carbon-doped hBN (C replacing B at (0,-1), (0,0), (1,0) and N at (-1,-2), (0,-1), (0,-2)) subjected to (−1, −1)% strain by r2SCAN Berry phase and orbital centroids -> Δμ 14.0 D